Simulation summary

We ran PET-OMAD-S (machine-learned potential) on Si5C3Ge2 in I-4m2 (-0.8% biaxial strain in the (001) plane) and found that its energy relative to the unstrained cell is 0.736 meV/atom and its mean in-plane stress, positive in tension is -1.069 GPa.
When Pb2VCl6 in C2/m, no. 12 is calculated with r2SCAN+rVV10, the density is 4.925 g/cm³, the mean distance to the nearest neighbour is 2.613 Å, the lattice constant a is 14.69 Å, the lattice constant b is 3.876 Å, the lattice constant c is 8.031 Å and the β of the conventional cell is 91.47 °.
We ran HSE06 hybrid DFT on Mo5S2Se6Te2 in P3m1, no. 156 (on the lattice of Hf5S2Se6Te2) and found that its net moment is 0.53 μB/atom.
When CuCdAlTe3 in Cm is calculated with GAM (remark: without LO-TO splitting), the top optical phonon is 295 cm-1.
When Pt2PdPbO6 in Cmmm, no. 65 is calculated with DFT (PBEsol), the lowest optical phonon at the zone centre (negative if imaginary) is 75.70 cm⁻¹.
When BaAgGa3 in I-4m2 (on the lattice of BaMgGa3) is calculated with AM05, the density of states within about 0.2 eV of the Fermi level is 0.434 states/eV per atom.
We ran r2SCAN meta-GGA on Zr6PtIn in Pm-3 and found that its computed band gap is 0.00 eV.
When BeAlGaTe3Se in P1 is calculated with HSE06 hybrid DFT, the energy of formation is -0.58 eV/atom.